Calculated properties

formula, space group, system, functional, LDA energy relative to the mixture of competing phases [meV/atom]
ScAu2In, Fm-3m, compare: mixture, LDA against the same mixture relaxed again, 7
Sr2Mg12Pt7, "P-6, #174", compare: mixture, LDA against the same mixture relaxed again, 8
Mg4NiCu, "P6_222, #180", compare: mixture, LDA against the same mixture relaxed again, -4
YIn(AsO4)2, I-4m2, compare: mixture, LDA against the same mixture relaxed again, 52
MgHf3N4, "Pm-3m, #221", compare: mixture, LDA against the same mixture relaxed again, -21
CaAuBi, F-43m, compare: mixture, LDA against the same mixture relaxed again, -103
Zr6CoAl2, "P-62m, #189", compare: mixture, LDA against the same mixture relaxed again, -10